Computed values

An O atom (neighbours Ga at 1.85 Å (which has 4 O), Ga at 1.96 Å (5 O), In at 2.16 Å (5 O)) in amorphous InGaZnO4 (pristine structure from quench run 1) was studied in HSE06 ΔSCF on r2SCAN geometries (remark: not checked against measurements; a learned potential made the glass), where its core-level O 1s binding-energy shift (relative to its element's mean in the defect-free film) equals 0.53 eV.